Simulation summary

compound  symmetry  theory  result
Y2Rh3Ge  R-3m  BEEF-vdW  density of states within about 0.4 eV of the Fermi level 0.553 states/eV per atom
La3Y3Al2C2  Fmmm  SCAN+rVV10  density of states within about 0.4 eV of the Fermi level 0.540 states/eV per atom
Sr2Ni2Si5Ge  Amm2  PBEsol  density of states within about 0.4 eV of the Fermi level 0.306 states/eV per atom; shear modulus (Hill average) 60.46 GPa; Young's modulus (Hill average) 150.2 GPa; highest zone-centre vibration of the computed cell 358.4 cm⁻¹; energy of mixing from SrNiSi3 and SrNiGe3 in the I4mm structure 2.161 meV/atom; Poisson's ratio (Hill average) 0.242
Y5C  C2/m  LDA  density of states within about 0.4 eV of the Fermi level 1.161 states/eV per atom